Calculated properties

formula; space group; system; functional; remark; eQV_zz/h of the ⁹³Nb nucleus [MHz]
diamond cubic Si; Fd-3m; Nb on Si's site, charge -1, spin 1, about Td symmetry, nucleus: Nb with 4 Si at 2.50 Å, part of the defect and with the most spin; PBEsol on HSE06 geometries; not checked against measurements; 0.00